Calculated properties

Calculations on orthorhombic HfTa₃Zr₄ (space group Cmmm, #65) with MACE-MPA-0 (machine-learned potential) yield a modulus of rigidity (Hill average) of 13.79 GPa, a Hill-averaged Young's modulus of 39.41 GPa, a ν (Hill average) of 0.429, a longitudinal sound speed in the polycrystalline material of 3.229 km/s, a transverse acoustic velocity vT in polycrystalline form of 1.137 km/s and a Debye temperature from elastic wave velocities of 139.1 K.
Calculations on rhombohedral Cd₂Zn₂STe₃ (space group R3m, #160) (at the lattice parameters of Mg₂Zn₂STe₃) with r2SCAN yield a modulus of rigidity (Hill average) of 17.35 GPa, a Hill-averaged Young's modulus of 46.93 GPa, an elastic stiffness coefficient c11 of 75.43 GPa, an elastic stiffness coefficient c12 of 39.34 GPa and an elastic stiffness coefficient c13 of 38.04 GPa.
With EAM (force field), we obtain for tetragonal Au₄Ni (space group I4/mmm, #139) a modulus of rigidity (Hill average) of 32.28 GPa, a Hill-averaged Young's modulus of 90.70 GPa, an elastic stiffness coefficient c11 of 213.2 GPa, an elastic stiffness coefficient c12 of 122.9 GPa, an elastic stiffness coefficient c13 of 148.6 GPa and an elastic stiffness coefficient c33 of 169.4 GPa.
Calculations on hexagonal BaBi (space group P6̄m2, #187) with PBEsol yield a modulus of rigidity (Hill average) of 13.52 GPa, a Hill-averaged Young's modulus of 34.98 GPa, an elastic stiffness coefficient c11 of 44.96 GPa, an elastic stiffness coefficient c12 of 27.64 GPa, an elastic stiffness coefficient c13 of 13.88 GPa and an elastic stiffness coefficient c33 of 53.89 GPa.
Calculations on monoclinic Hg₃SnPb₂As₃Sb₃ (space group Cm, #8) with PET-MAD-S 1.6 (machine-learned potential) yield a modulus of rigidity (Hill average) of 12.37 GPa, a Hill-averaged Young's modulus of 33.81 GPa, a ν (Hill average) of 0.367, a longitudinal sound speed in the polycrystalline material of 2.832 km/s, a transverse acoustic velocity vT in polycrystalline form of 1.297 km/s and a Debye temperature from elastic wave velocities of 136.4 K.
With PET-OMat-S (machine-learned potential), we obtain for trigonal Ru₅Co₇ (space group P3m1, #156) a modulus of rigidity (Hill average) of 118.0 GPa, a Hill-averaged Young's modulus of 299.7 GPa, an elastic stiffness coefficient c11 of 389.7 GPa, an elastic stiffness coefficient c12 of 139.7 GPa, an elastic stiffness coefficient c13 of 122.1 GPa and an elastic stiffness coefficient c33 of 406.7 GPa.
With MACE-MPA-0 (machine-learned potential), we obtain for AlTa2W5 (space group Pm) a modulus of rigidity (Hill average) of 92.45 GPa, a Hill-averaged Young's modulus of 249.3 GPa, a ν (Hill average) of 0.348, a longitudinal sound speed in the polycrystalline material of 4.886 km/s, a transverse acoustic velocity vT in polycrystalline form of 2.357 km/s and a Debye temperature from elastic wave velocities of 311.0 K.
With rVV10, we obtain for trigonal WPtSe₂Te₂ (space group P3̄m1, #164) (remark: doubtful: differences from other cells or methods may come from unequal k-meshes, smearings or other settings) a modulus of rigidity (Hill average) of 23.41 GPa, a Hill-averaged Young's modulus of 59.38 GPa, an elastic stiffness coefficient c11 of 118.1 GPa, an elastic stiffness coefficient c12 of 29.35 GPa, an elastic stiffness coefficient c13 of 29.43 GPa and an elastic stiffness coefficient c33 of 36.44 GPa.
With SevenNet-l3i5+D3(BJ) (machine-learned potential), we obtain for tetragonal BeFeSi (space group I4mm, #107) a modulus of rigidity (Hill average) of 42.83 GPa, a Hill-averaged Young's modulus of 118.9 GPa, an elastic stiffness coefficient c11 of 213.8 GPa, an elastic stiffness coefficient c12 of 205.6 GPa, an elastic stiffness coefficient c13 of 116.7 GPa and an elastic stiffness coefficient c33 of 294.8 GPa.
With SevenNet-0 (machine-learned potential), we obtain for Ni5SnSb (space group P4/mmm) a modulus of rigidity (Hill average) of 38.79 GPa, a Hill-averaged Young's modulus of 107.8 GPa, an elastic stiffness coefficient c11 of 190.2 GPa, an elastic stiffness coefficient c12 of 151.2 GPa, an elastic stiffness coefficient c13 of 146.7 GPa and an elastic stiffness coefficient c33 of 200.3 GPa.
With PET-OMAD-S (machine-learned potential), we obtain for trigonal Ga₄Al₂As₃Sb₃ (space group P3m1, #156) a modulus of rigidity (Hill average) of 30.17 GPa, a Hill-averaged Young's modulus of 76.44 GPa, an elastic stiffness coefficient c11 of 98.06 GPa, an elastic stiffness coefficient c12 of 33.70 GPa, an elastic stiffness coefficient c13 of 29.41 GPa and an elastic stiffness coefficient c33 of 110.8 GPa.
Calculations on monoclinic FePd₂Ni (space group P2/m, #10) with EAM (force field) yield a modulus of rigidity (Hill average) of 50.20 GPa, a Hill-averaged Young's modulus of 136.9 GPa, a ν (Hill average) of 0.364, a longitudinal sound speed in the polycrystalline material of 4.785 km/s, a transverse acoustic velocity vT in polycrystalline form of 2.212 km/s and a Debye temperature from elastic wave velocities of 313.5 K.
With Stillinger-Weber (force field), we obtain for orthorhombic Hg₅Se₃Te₂ (space group Imm2, #44) a modulus of rigidity (Hill average) of 16.61 GPa, a Hill-averaged Young's modulus of 44.62 GPa, a ν (Hill average) of 0.343, a longitudinal sound speed in the polycrystalline material of 2.912 km/s, a transverse acoustic velocity vT in polycrystalline form of 1.423 km/s and a Debye temperature from elastic wave velocities of 152.7 K.
With PET-MAD-S 1.6 (machine-learned potential), we obtain for AuRh7 (space group Fm-3m) a modulus of rigidity (Hill average) of 118.3 GPa, a Hill-averaged Young's modulus of 303.1 GPa, an elastic stiffness coefficient c11 of 343.9 GPa, an elastic stiffness coefficient c12 of 173.4 GPa, an elastic stiffness coefficient c44 of 147.4 GPa and a ν (Hill average) of 0.281.
With PET-OMAD-S (machine-learned potential), we obtain for triclinic Cu₂B₂S₃Se (space group P1, #1) a modulus of rigidity (Hill average) of 60.44 GPa, a Hill-averaged Young's modulus of 154.2 GPa, a highest Gamma-point phonon wavenumber of the calculated cell of 655.6 cm-1, an energy relative to the C2 ordering with 50% unlike pairs of 2.855 meV/atom, a ν (Hill average) of 0.276 and a longitudinal sound speed in the polycrystalline material of 6.470 km/s.
With PET-OMAD-S (machine-learned potential), we obtain for Sc2Pd4ZnIn (space group R-3m) a modulus of rigidity (Hill average) of 27.43 GPa, a Hill-averaged Young's modulus of 76.79 GPa, an elastic stiffness coefficient c11 of 194.2 GPa, an elastic stiffness coefficient c12 of 104.5 GPa, an elastic stiffness coefficient c13 of 85.26 GPa and an elastic stiffness coefficient c33 of 211.2 GPa.
Calculations on hexagonal HfIrSi (space group P6̄2m, #189) with MACE-MPA-0 (machine-learned potential) yield a modulus of rigidity (Hill average) of 104.0 GPa, a Hill-averaged Young's modulus of 271.0 GPa, an elastic stiffness coefficient c11 of 365.7 GPa, an elastic stiffness coefficient c12 of 153.1 GPa, an elastic stiffness coefficient c13 of 175.8 GPa and an elastic stiffness coefficient c33 of 326.7 GPa.
Calculations on monoclinic LaY₂In₃Se₆ (space group C2/c, #15) with PET-OMat-S (machine-learned potential) yield a modulus of rigidity (Hill average) of 19.79 GPa, a Hill-averaged Young's modulus of 49.94 GPa, a highest Gamma-point phonon wavenumber of the calculated cell of 180.1 cm-1, an energy relative to the C2/m ordering with 67% unlike pairs of 0.075 meV/atom, a ν (Hill average) of 0.262 and a longitudinal sound speed in the polycrystalline material of 3.425 km/s.
Calculations on orthorhombic MgScNO (space group Pbcm, #57) with PBEsol yield a modulus of rigidity (Hill average) of 66.09 GPa, a Hill-averaged Young's modulus of 172.4 GPa, a ν (Hill average) of 0.304, a longitudinal sound speed in the polycrystalline material of 8.354 km/s and a transverse acoustic velocity vT in polycrystalline form of 4.429 km/s.
With PBEsol, we obtain for trigonal RbNa₅As₂ (space group P3m1, #156) a modulus of rigidity (Hill average) of 9.82 GPa, a Hill-averaged Young's modulus of 24.63 GPa, an elastic stiffness coefficient c11 of 41.22 GPa, an elastic stiffness coefficient c12 of 16.49 GPa, an elastic stiffness coefficient c13 of 8.93 GPa and an elastic stiffness coefficient c33 of 17.21 GPa.
Calculations on tetragonal PtPd₃Co₄ (space group I4/mmm, #139) with PET-OMat-S (machine-learned potential) yield a modulus of rigidity (Hill average) of 82.59 GPa, a Hill-averaged Young's modulus of 210.2 GPa, an elastic stiffness coefficient c11 of 228.7 GPa, an elastic stiffness coefficient c12 of 134.9 GPa, an elastic stiffness coefficient c13 of 111.7 GPa and an elastic stiffness coefficient c33 of 215.8 GPa.
With MACE-MPA-0 (machine-learned potential), we obtain for tetragonal FeCo₄Zn₂Sn (space group P4/mmm, #123) a modulus of rigidity (Hill average) of 59.85 GPa, a Hill-averaged Young's modulus of 161.0 GPa, an elastic stiffness coefficient c11 of 288.4 GPa, an elastic stiffness coefficient c12 of 74.30 GPa, an elastic stiffness coefficient c13 of 160.3 GPa and an elastic stiffness coefficient c33 of 195.4 GPa.
Calculations on TiCuGa2 (space group Cmcm) with PET-MAD-S 1.6 (machine-learned potential) yield a modulus of rigidity (Hill average) of 47.28 GPa, a Hill-averaged Young's modulus of 125.5 GPa, a ν (Hill average) of 0.328, a longitudinal sound speed in the polycrystalline material of 5.109 km/s, a transverse acoustic velocity vT in polycrystalline form of 2.587 km/s and a Debye temperature from elastic wave velocities of 352.1 K.
With PET-OMAD-S+D3(BJ) (machine-learned potential), we obtain for cubic Ti₄IrRh₃As₄ (space group P4̄3m, #215) (at the lattice parameters of Hf₄IrRh₃As₄) a modulus of rigidity (Hill average) of 51.42 GPa, a Hill-averaged Young's modulus of 135.5 GPa, an elastic stiffness coefficient c11 of 170.9 GPa, an elastic stiffness coefficient c12 of 99.98 GPa, an elastic stiffness coefficient c44 of 65.97 GPa and a ν (Hill average) of 0.317.
Calculations on Sn2Te (space group P63/mmc) with PET-OMat-S (machine-learned potential) yield a modulus of rigidity (Hill average) of 11.42 GPa, a Hill-averaged Young's modulus of 31.29 GPa, an elastic stiffness coefficient c11 of 45.25 GPa, an elastic stiffness coefficient c12 of 36.71 GPa, an elastic stiffness coefficient c13 of 33.80 GPa and an elastic stiffness coefficient c33 of 63.10 GPa.
Calculations on cubic CdIn₃Ir₄Rh₄Al₄ (space group P4̄3m, #215) with SevenNet-0 (machine-learned potential) yield a modulus of rigidity (Hill average) of 20.86 GPa, a Hill-averaged Young's modulus of 60.28 GPa, an elastic stiffness coefficient c11 of 212.4 GPa, an elastic stiffness coefficient c12 of 167.8 GPa, an elastic stiffness coefficient c44 of 19.96 GPa and a ν (Hill average) of 0.445.
With r2SCAN, we obtain for cubic NiP2 (space group Pa-3) (remark: doubtful: the k-mesh, or the interpolation on it, may be too coarse) a modulus of rigidity (Hill average) of 122.2 GPa, a Hill-averaged Young's modulus of 291.0 GPa, an elastic stiffness coefficient c11 of 389.1 GPa, an elastic stiffness coefficient c12 of 40.49 GPa and an elastic stiffness coefficient c44 of 96.08 GPa.
With PET-OMat-S (machine-learned potential), we obtain for tetragonal Zr₄TaGe₃ (space group I4/mcm, #140) a modulus of rigidity (Hill average) of 49.45 GPa, a Hill-averaged Young's modulus of 131.8 GPa, an elastic stiffness coefficient c11 of 239.8 GPa, an elastic stiffness coefficient c12 of 96.91 GPa, an elastic stiffness coefficient c13 of 77.42 GPa and an elastic stiffness coefficient c33 of 203.8 GPa.
With LDA, we obtain for trigonal arsenic triselenide (As₂Se₃) (space group P3̄m1, #164) a modulus of rigidity (Hill average) of 21.24 GPa, a Hill-averaged Young's modulus of 55.28 GPa, an elastic stiffness coefficient c11 of 115.3 GPa, an elastic stiffness coefficient c12 of 34.46 GPa and an elastic stiffness coefficient c13 of 22.70 GPa. In experiments on As2Se3 (amorphous), the shear modulus is 7 GPa and the Young's modulus is 18.5 GPa.
With MACE-MPA-0 (machine-learned potential), we obtain for tetragonal Ti₂ReIr₂CoAl₂ (space group P4̄m2, #115) a modulus of rigidity (Hill average) of 107.9 GPa, a Hill-averaged Young's modulus of 282.1 GPa, an elastic stiffness coefficient c11 of 397.8 GPa, an elastic stiffness coefficient c12 of 151.9 GPa, an elastic stiffness coefficient c13 of 184.2 GPa and an elastic stiffness coefficient c33 of 355.5 GPa.
With MACE-MPA-0 (machine-learned potential), we obtain for LaMoN2 (space group R-3m) a modulus of rigidity (Hill average) of 83.68 GPa, a Hill-averaged Young's modulus of 220.4 GPa, an elastic stiffness coefficient c11 of 297.2 GPa, an elastic stiffness coefficient c12 of 137.6 GPa, an elastic stiffness coefficient c13 of 164.1 GPa and an elastic stiffness coefficient c33 of 280.0 GPa.
With PET-MAD-S 1.6 (machine-learned potential), we obtain for tetragonal KIn₃Sb₂Te₂ (space group P4̄m2, #115) (remark: doubtful: the cell is unstable against strain in DFT) a modulus of rigidity (Hill average) of 12.32 GPa, a Hill-averaged Young's modulus of 32.42 GPa, an elastic stiffness coefficient c11 of 54.85 GPa, an elastic stiffness coefficient c12 of 9.13 GPa, an elastic stiffness coefficient c13 of 22.15 GPa and an elastic stiffness coefficient c33 of 48.36 GPa.